Simulation summary

compound & space group & method & result \\
\hline
orthorhombic AgCa$_2$Ba & #63 & r²SCAN & spontaneous magnetization 0.021 T; spin polarization at E$_F$ 5 % \\
orthorhombic VOF & #40 & r2SCAN+U & spontaneous magnetization 0.71 T \\
monoclinic Pd$_2$IrLa$_8$ & #12 & r²SCAN & spontaneous magnetization 0.044 T; spin polarization at E$_F$ 7 % \\
rhombohedral Fe$_8$ZrY$_3$ & #160 & r²SCAN & spontaneous magnetization 0.84 T; spin polarization at E$_F$ -54 % \\